DFT results

## cleavage of cyclo[CH(SiCl₂)CHCHCHCH]* to C5H5* and SiCl₂* over Si-terminated RhSi(011) (MnP-type cell with b < a < c)
harmonic transition-state theory on RPBE//rev-vdW-DF2 results
log10 of the forward rate constant in s⁻¹ (200 °C): 5.3
log10 of the forward rate constant in s⁻¹ (300 °C): 6.9
log10 of the forward rate constant in s⁻¹ (400 °C): 7.9
log10 of the backward rate constant in s⁻¹ (300 °C, per site at unit coverages): 6.5

## reaction Ir(CH2CHCHCH2)(Cp)* + O* → Ir(Cp)* + CH2CHCHCH2O* on Ir(211)
harmonic transition-state theory on optB88-vdW//rev-vdW-DF2 results
remark: the same calculation in rev-vdW-DF2 missed its lab check on barriers; the barrier may be far too high, as the path may not begin at the reactant's lowest pose; only an estimate, as no saddle converged
log10 of the forward rate constant in s⁻¹ (200 °C, per site at unit coverages): -7.6
log10 of the forward rate constant in s⁻¹ (300 °C, per site at unit coverages): -3.6
log10 of the forward rate constant in s⁻¹ (400 °C, per site at unit coverages): -0.9
log10 of the backward rate constant in s⁻¹ (300 °C, per site at unit coverages): -12.9

## dissociation of adsorbed MoO₂Cl₂ into adsorbed MoOCl₂ and O on CH₃-precovered Mo(110) (7.1 CH₃ per nm²), 1.12 nm² surface supercell
harmonic transition-state theory on r2SCAN+rVV10//rev-vdW-DF2 results
remark: the same calculation in rev-vdW-DF2 missed its lab check on clean surfaces' barriers; the saddle has no imaginary mode on a rigid slab; may be too fast, as any rise to the separated fragments isn't counted
log10 of the forward rate constant in s⁻¹ (200 °C): 10.3
log10 of the forward rate constant in s⁻¹ (300 °C): 10.8
log10 of the forward rate constant in s⁻¹ (400 °C): 11.1
log10 of the reaction probability per collision from the gas (300 °C, if the layer doesn't block it): 0.0

## dissociation of adsorbed (CH₃)₃CNH₂ into (CH₃)₃CNH* and H* on Si-terminated Mo₅Si₃(110)
harmonic transition-state theory on rev-vdW-DF2 results
remark: this method missed its lab check on barriers
log10 of the forward rate constant in s⁻¹ (200 °C): 6.1
log10 of the forward rate constant in s⁻¹ (300 °C): 7.2
log10 of the forward rate constant in s⁻¹ (400 °C): 8.0
log10 of the backward rate constant in s⁻¹ (300 °C, per site at unit coverages): -0.9
log10 of the reaction probability per collision from the gas (300 °C): -1.8